First-principles data

Within RPBE, Ca3SSe2 (P3m1) (remark: doubtful: it includes the strain energy of another functional's geometry) is found to have an E_rel (reference: P6̄m2 ordering, 38% unlike pairs) of -4.907 meV/atom.
K₃ClBr₂ (P3m1, no. 156) (P3m1 order with 31% unlike pairs) was studied in PBEsol+D3 (remark: doubtful: it includes the strain energy of another functional's geometry), where its E_rel (reference: P6̄m2 ordering, 38% unlike pairs) equals 1.023 meV/atom.